Simulation summary

gas-phase conversion of SiCl(CH₃)₃ to CH₃Si(CH₃)₂PH₂ via protonolysis by PH₃ with release of HCl | ωB97M-V//ωB97X-D3(BJ) | κ_Eck at 100 °C for the highest-lying TS 1.3 | κ_Eck at 200 °C for the highest-lying TS 1.2 | κ_Eck at 300 °C for the highest-lying TS 1.1 | κ_Eck at 400 °C for the highest-lying TS 1.1
the gas-phase protolysis MoI4 + HCl → MoClI3 + HI | ωB97M-V//ωB97X-D3(BJ) | κ_Eck at 100 °C for the highest-lying TS 1.1 | κ_Eck at 200 °C for the highest-lying TS 1 | κ_Eck at 300 °C for the highest-lying TS 1 | κ_Eck at 400 °C for the highest-lying TS 1
gas-phase conversion of PtF₆ to Pt(CH₃CH₂O)F₅ via protonolysis by CH₃CH₂OH with release of HF | ωB97M-V//ωB97X-D3(BJ) | κ_Eck at 100 °C for the highest-lying TS 1 | κ_Eck at 200 °C for the highest-lying TS 1 | κ_Eck at 300 °C for the highest-lying TS 1 | κ_Eck at 400 °C for the highest-lying TS 1
vapor-phase conversion of RuCl₂(CO)₂ and N₂O to RuOCl₂(CO)₂ and N₂ via oxygen transfer | ωB97M-V//ωB97X-D3(BJ) | κ_Eck at 100 °C for the highest-lying TS 1.4 | κ_Eck at 200 °C for the highest-lying TS 1.2 | κ_Eck at 300 °C for the highest-lying TS 1.1 | κ_Eck at 400 °C for the highest-lying TS 1.1